Calculated properties

r2SCAN predicts that an Y(i) center in elemental silicon-I (most favourable atomic arrangement for each defect charge) (remark: the spin is unsure) has a transition level above valence band (+1/0) of 0.63 eV, a pressure coefficient of the transition level's height above the valence band (+1/0) of -17 meV/GPa and a pressure coefficient of the transition level's depth below the conduction band (+1/0) of -1 meV/GPa.

r2SCAN predicts that substitutional N at the O site in low-density amorphous InGaZnO4 (ρ = 5.24 g/cm³) (O site, original bond lengths 2.00 Å (Zn), 2.04 Å (In), 2.05 Å (In)) (remark: a learned potential made the glass; not checked against measurements, and a related check on crystals missed; one site in one model) has a transition level above valence band (+1/-1) of 0.75 eV.

r²SCAN+rVV10 gives Mo-substitutional Ir in freestanding ML 2H-MoS2 (remark: such values missed their lab check) a transition level above valence band (+2/+1) of -0.32 eV, a transition level below conduction band (+2/+1) of 2.09 eV, a transition level relative to the vacuum level (+2/+1) of -6.48 eV, a transition level above valence band (+1/0) of 0.75 eV, a transition level below conduction band (+1/0) of 1.01 eV and a transition level relative to the vacuum level (+1/0) of -5.41 eV.

DD-RSH-CAM gives a Ni(i) center in sphalerite zinc telluride (remark: a lower state may be missing; spin-orbit coupling matters here, and is left out; less sure for a partly filled d or f shell; this method missed its lab check) a transition level above valence band (+2/+1) of 0.75 eV and a transition level below conduction band (+2/+1) of 2.06 eV.